Computed values

crystal; symmetry; theory; result
Sn₂TeO₅; No. 15; HSE06@PBE; calculated E_g^dir 2.230 eV
TiSi4C5; R3m; SevenNet-l3i5+D3(BJ) (machine-learned potential); volume per atom 10.7 Å^3/atom